Computed values

When the reaction O-H* + Ti(NEtMe)4 → O-Ti(NEtMe)3* + HNEtMe (first ligand exchange) on (101) surface of α-cristobalite SiO2 with 4.9 Q³ silanols per nm² (1.63 nm² cell) is calculated with RPBE//r2SCAN+rVV10 (remark: r2SCAN+rVV10 missed its lab check on barriers; a higher saddle may lie on the way; the saddle covers only a later part of the step), the barrier height relative to the starting point of the path is 0.47 eV, the E_TS relative to the separated reactants is 0.58 eV and the effective activation barrier E_eff (maximum height of any state above any preceding state, desorption included) is 0.58 eV.